binary-encounter-Bethe (BEB) theory on G0W0 levels//ωB97X-D3(BJ) run on gaseous PHCl2, name: dichlorophosphine (remark: not checked against measurements) finished: position of the maximum in the electron ionisation cross-section = 66 eV
ωB97M-V/SMD//B3LYP-D4 run on attack of aqueous F⁻, accompanied by NH4⁺, that breaks the Si–Si bond of the Si cluster model SiH(SiH3)(OH)-SiH3, 3 additional explicit water molecules, 1 M preassociated etchant, associative pathway (remark: this method missed its lab check) finished: ΔG‡ at 25 °C (maximum rise in G from the reactants or any prior minimum) = 59.5 kJ/mol, common logarithm of the transition-state theory (TST) rate per bond per second with 1 molar pre-associated etchant at 25 °C = 2.4
ωB97X-D3(BJ) run on the product complex of the gas-phase protolysis GaClF2 + HCl → GaCl2F + HF, singlet finished: Ga–F separation for the bond that undergoes scission in the reaction = 2.18 Å, gallium-fluorine bond order from Mayer analysis for the bond that the reaction breaks = 0.26, H–Cl separation for the bond that undergoes scission in the reaction = 2.58 Å, hydrogen-chlorine bond order from Mayer analysis for the bond that the reaction breaks = 0.04, r(Ga–Cl) for the bond made in the reaction = 2.14 Å, Ga-Cl Mayer bond order (bond formed by the reaction) = 1.07
rev-vdW-DF2 run on pristine InAs(110), band of the Hf-Cl stretch of Cl bonded to Hf (the lower in wavenumber of 2 such; one mode per cell) at the reacting site after the step HfCl4 → HfCl3* + Cl*, 1.6 nm² per periodic cell (remark: not checked against measurements; the product may have lower forms) finished: infrared band strength per cell for out-of-plane polarisation = 0.1 km/mol
r²SCAN+rVV10 run on rearranged form of amorphous InGaZnO4 with OH, after adsorbing 6.9 HCl per nm², reaction HCl(g) → HCl(surface, split or whole), 1.16 nm² cell (remark: not checked against measurements; a rebuilt layer, which a real surface needn't reach; one patch of a glass that a learned potential made) finished: mean differential reaction energy over the range from zero to this coverage = -1.48 eV, ΔE_r averaged over the coverage interval starting at 5.2 nm⁻² and ending at this coverage = -1.12 eV
r²SCAN+rVV10 run on amorphous Ta2O5 with 4.7 OH per nm², Hf atom (in C6H17HfN2O; bonded to 2 N and O, and to 2 O of the surface) of the adsorbed product of the step O-Hf(NEtMe)3* + H2O → O-Hf(NEtMe)2(OH)* + HNEtMe (earlier: Hf(NEtMe)4 binds at O-H and loses NEtMe as HNEtMe), coverage 0.79 per nm² (remark: one small patch, and a learned potential made the glass; the surface is metastable, as it has a lower form; the product may have lower forms) finished: minimum bond distance r_min(Hf–N) = 2.00 Å, maximum bond distance r_max(Hf–N) = 2.03 Å, d(Hf–O) = 2.06 Å, closest Hf–O contact distance to the surface = 2.15 Å, largest Hf(adsorbate)–O(surface) bond distance = 2.16 Å, vertical offset Δz from the highest non-H atom of the pre-adsorption surface = 0.1 Å
G0W0@ωB97X-D3(BJ)//ωB97X-D3(BJ) run on gaseous SO(OH)2, name: sulfurous acid (remark: not checked against measurements) finished: ionisation energy of occupied level 10, counted from the highest, degenerate levels grouped = 23.1 eV, ionisation energy of occupied level 11, counted from the highest, degenerate levels grouped = 31.7 eV, ionisation energy of occupied level 12, counted from the highest, degenerate levels grouped = 32.9 eV, ionisation energy of occupied level 13, counted from the highest, degenerate levels grouped = 35.1 eV
r²SCAN-D4//ωB97X-D3(BJ) run on abstraction reaction MoO2Cl2 + GeH3 → MoO2Cl + GeH3Cl in the gas phase (remark: the same calculation in ωB97M-V missed its lab check on activation energies; the saddle lies below the separated products; part of the path wasn't followed, so the barrier may be higher) finished: transition-state enthalpy at 298 K (relative to the separated reactants, doublet path) = -8.7 kJ/mol
RPBE at r²SCAN's lattice run on zinc blende GaAs, B_Ga-O_As, charge -1, Cs symmetry, local vibrational mode: the 3rd highest of 4 finished: harmonic vibrational frequency (64-site supercell, single k-point) = 430 cm^-1
LAK on r²SCAN geometries run on amorphous In-Ga oxide (In:Ga = 2:1), O atom (bonded to 2 In and 1 Ga at 1.87 to 2.12 Å), defect-free, quenched sample 3 (remark: such values missed their lab check; a learned potential made the glass) finished: C_Q(¹⁷O) = 4.50 MHz
PBE0-D3(BJ)/SMD//B3LYP-D4 run on HF2⁻-induced splitting of Al(NH2)2(NH3)-NHAl(NH2)2(NH3) (AlN model cluster) at its Al–N bond under aqueous conditions, explicit solvation by 3 further H2O, 1 mol dm⁻³ etchant, mechanism in which the metal first coordinates the new ligand (remark: this method missed its lab check; includes the metal's uptake of water; the metal may hold too few waters; forms with a further bridge, which can be much lower, were left out) finished: ΔG of the reactant complex vs. separated reactants (25 °C) = -188.5 kJ/mol, ΔG of TS1 for Al-F bond formation at 25 °C with respect to the separate reactants = -150.7 kJ/mol, G(intermediate) − G(separated reactants) at 25 °C (bond intact, new non-aqua ligand on the metal) = -189.1 kJ/mol, free energy of the second transition state (Al–N bond breaking) relative to the isolated reactants at 25 °C = -142.2 kJ/mol, free energy of the product complex with respect to the isolated reactants at 25 °C = -207.1 kJ/mol
r²SCAN on HSE06 geometries run on wurtzite AlN (P63mc), Zr on Al's site next to Zr on Al's site, charge -1, spin 1/2, about Cs symmetry, nucleus: Zr with 5 N at 2.10 to 2.79 Å, part of the defect, 2.79 Å from the atom with the most spin (remark: hardly checked against measurements for such a metal; much of the isotropic part may be the PAW potential's error; the isotropic part is numerically unsure by about 3 MHz; the orbital term is left out, and may be large; the isotropic part lacks core polarization; in a test radical the isotropic part was over 25% off the all-electron value) finished: ⁹¹Zr isotropic hyperfine coupling constant = -25.2 MHz